DFT results

## Mn on the Ni site at the (110) twin boundary in MnP-type NiSi, solute coverage 1.47 atoms/nm²
r2SCAN results
remark: not checked against measurements
ΔE_seg, most stable site, referenced to the like site in bulk NiSi (negative for binding): -0.14 eV